Co2PdNi5 in Pbam, neutral Pd-on-Co antisite, 32-atom cell by BEEF-vdW → electronic density of states near the Fermi level (within about 0.4 eV) 1.310 states/eV per atom, spin polarization near the Fermi level -74.41 %, total magnetic moment per cell 26.7 μ_B, largest local magnetic moment (spin contribution) 1.776 μ_B